First-principles data

Cl substituting for Ni at the coincidence interface of Pnma NiSi(010) with two sheets of graphene, one solute atom per 1.13 nm², matched at 4:21 surface cells, rotated by 12.6°, graphene strained by 2.4% and 1%; r²SCAN+rVV10 (remark: not checked against measurements; an idealized interface, with no sites tried inside the graphene); free-surface segregation energy from a substitutional site in bulk NiSi (negative if bound) (solute on the NiSi fracture surface) -6.77 eV